{"compound": "CuFeSb", "system": "(100) film, about 8 Å thick, with Mn for the outermost Cu", "method": "r2SCAN", "D(E) averaged from about 0.2 eV below to about 0.2 eV above E_F [states/eV per atom]": 0.700, "spin polarization around the Fermi energy [%]": -38.39, "largest local spin magnetic moment μ_spin [μ_B]": 3.939}
{"compound": "Sb6Se6Te2S", "space_group": "Cm", "method": "HSE06+D3", "ΔH_mix relative to Sb2Se2Te (R3m) and Sb2Se2S (R3m) [meV per atom]": 0.377}
{"compound": "HfCl2Br2", "space_group": "P2/c", "system": "Bi_Hf, 1 of 6 replaced", "method": "MS-B86bl", "remark": "doubtful: it includes the strain energy of another functional's geometry", "energy of substitution [eV]": 5.57}
{"compound": "Ga2ZnO4", "space_group": "I4_1/amd", "system": "Ag_Ga, 1 of 8 replaced", "method": "HSE06", "remark": "doubtful", "calculated widest gap in the density of states around E_F [eV]": 1.483}
{"compound": "AuCu2SiS4", "space_group": "I-42m", "system": "(100) surface, 13.4 Å film", "method": "PBEsol", "calculated bandgap [eV]": 0.00}
{"compound": "GaAl5P6", "space_group": "P-4m2", "system": "neutral P vacancy (site 2 of 3), 48-atom cell", "method": "LDA", "remark": "doubtful: the moment doesn't fit the electron count, so bands are partly filled on this k-mesh", "net μ_spin per cell [μ_B]": 0.779, "largest local spin magnetic moment μ_spin [μ_B]": 0.039}
{"compound": "GaRu2La5", "space_group": "Fmmm", "system": "Lu_La (site 1 of 3), 1 of 20 replaced", "method": "PBEsol", "D(E) averaged from about 0.4 eV below to about 0.4 eV above E_F [states/eV per atom]": 0.894}
{"compound": "ordered Ta0.5Nb0.5W", "space_group": "P4/mmm", "system": "Cr_Nb, 1 of 8 replaced", "method": "HSE06", "D(E) averaged from about 0.4 eV below to about 0.4 eV above E_F [states/eV per atom]": 0.617}
{"compound": "PdRh2S4", "space_group": "I41/amd", "system": "neutral S-on-Rh antisite, 28-atom cell", "method": "LDA", "D(E) averaged from about 0.4 eV below to about 0.4 eV above E_F [states/eV per atom]": 0.501}
{"compound": "Ir2PtNiAl4", "space_group": "P4mm", "system": "(110) surface, 6.2 Å film", "method": "MACE-MPA-0 (machine-learned potential)", "surface formation energy [J m⁻²]": 1.59}
{"compound": "fluorite-type Sn2Pt", "system": "W_Sn, 1 of 16 replaced", "method": "BEEF-vdW", "D(E) averaged from about 0.4 eV below to about 0.4 eV above E_F [states/eV per atom]": 0.448}
{"compound": "Pd6AgYO8", "space_group": "Pm-3", "system": "H_i⁰, 32-atom supercell, referenced to the pure elements", "method": "r2SCAN+D3(BJ)", "ΔE_f [eV]": 0.63}
{"compound": "TiAuIn", "space_group": "Cmcm", "method": "PBEsol", "K_0 [GPa]": 130}
{"compound": "PtTe", "space_group": "R-3m", "system": "Ta_Pt, 1 of 14 replaced", "method": "HSE06", "remark": "doubtful: it includes the strain energy of another functional's geometry", "energy of substitution [eV]": 0.43}
{"compound": "NiCaGe", "space_group": "P4/nmm", "method": "SCAN+rVV10", "remark": "doubtful: it includes the strain energy of another functional's geometry", "heat of formation [eV/atom]": -0.60}
{"compound": "Zr2N (001)", "space_group": "I4_1/amd", "system": "thickness t = 11.9 Å", "method": "MS1", "vacuum work function [eV]": 3.16}